r²SCAN predicts that In-doped antipolar orthorhombic Pbca HfO₂ with 6.25% In on the cation sites and 1.56% charge-compensating O vacancies on the O sites (stress-free, one quasi-random Hf30In2O63 cell) (remark: not checked against measurements) has a total energy relative to the ferroelectric orthorhombic phase (Pca21) of -11.6 meV per formula unit.

ωB97X-D3(BJ) gives gaseous AlMe2(acac) (name: (acetylacetonato)dimethylaluminium) a ZPVE of 5.061 eV.

r²SCAN+rVV10//rev-vdW-DF2 gives the reaction Ir(CO)2* → Ir(CO)* + CO* on Si-terminated IrSi(011) (axes b < a < c) (remark: the same calculation in rev-vdW-DF2 missed its lab check; the barrier may be too low, as DFT didn't follow the whole path) an activation barrier relative to the adsorbed reactant of 1.43 eV.

r²SCAN predicts that Cd(Si) in alpha-quartz SiO₂ (#154) (charge -2) (remark: such values missed their lab check) has a defect-induced change in the 1s binding energy of one oxygen atom 4.0 Å from the center of the defect (initial-state model, relative to the perfect crystal) of -1.41 eV.

r²SCAN gives ScCuSi (Pnma) (r2SCAN structure, axes b < a < c) an average carrier speed at the Fermi level of 3.16 ×10⁵ m/s.

transition-state theory on optB88-vdW//r²SCAN+rVV10 gives bis(cyclopentadienyl)ruthenium adsorbed on a full inhibitor layer of butanethiol (bound by BuSH → C4H9S* + ½ H2; 5.7 per nm²), less one molecule per cell, on clean Ru(0001) surface (1.57 nm² cell, gas at 10 Pa) (remark: not checked against measurements; with estimated vibrations) a log10 of the equilibrium fractional coverage by the intact molecule at 250 °C, ignoring reactions of -6.7.

PBEsol predicts that the band of the Ge-Si stretch of Si bonded to three Cl and Ge (mixed with the skeletal bend at Si bonded to three Cl and Ge; symmetric Si-Cl stretch of Cl bonded to Si; one mode per cell) at the reacting site after the step SiCl2(g) + Cl* → SiCl3* (at a surface Ge atom next to Ge) on chlorine-terminated Si(001) 2×1 surface (2.4 nm² cell) (remark: not checked against measurements; the product may have lower forms) has a surface-normal component of the infrared intensity per cell of 0.4 km/mol.

HSE06 predicts that Feᵢ in AlN (remark: a lower state may be missing; less sure for a partly filled d or f shell; a charge may not be stable; the host's gap may be too narrow; this method missed its lab check) has a charge-state transition level (3+/2+) referenced to the VBM of 0.21 eV and a charge-state transition level (3+/2+) under the CBM of 5.39 eV.

PBE0-D3(BJ)//ωB97X-D3(BJ) predicts that the gas-phase dissociative ionization e⁻ + NEt2 → NEt + C2H5⁺ + 2 e⁻ (parent molecule: diethylaminyl radical) (remark: not checked against measurements) has a thermodynamic threshold energy at 0 K of 11.25 eV.

rev-vdW-DF2 gives SiHF2 adsorbed on Si-terminated PtSi(011) (axes b < a < c) (remark: this method missed its lab check) a reaction energy to form it from the gases HF, SiH₄ and H₂ of -3.29 eV.

binary-encounter-Bethe (BEB) theory on Hartree-Fock orbitals with an ωB97M-V threshold predicts that gaseous MoO2 (name: molybdenum dioxide) (remark: not checked against measurements; Hartree-Fock's electronic state may differ from DFT's) has a rate coefficient for ionization by electron impact (Maxwell–Boltzmann distribution, k_BT_e = 2 eV) of 2.4e-16 m³/s, a rate coefficient for ionization by electron impact (Maxwell–Boltzmann distribution, k_BT_e = 3 eV) of 1.7e-15 m³/s, a rate coefficient for ionization by electron impact (Maxwell–Boltzmann distribution, k_BT_e = 5 eV) of 1e-14 m³/s and a rate coefficient for ionization by electron impact (Maxwell–Boltzmann distribution, k_BT_e = 10 eV) of 5e-14 m³/s.

ωB97M-V//ωB97X-D3(BJ) predicts that OH⁻ formation from gaseous WF₂(OH) by electron-induced ion-pair dissociation, leaving WF₂⁺ (remark: not checked against measurements; a ground state's spin is unsure) has a thermodynamic threshold energy at 0 K of 11.22 eV.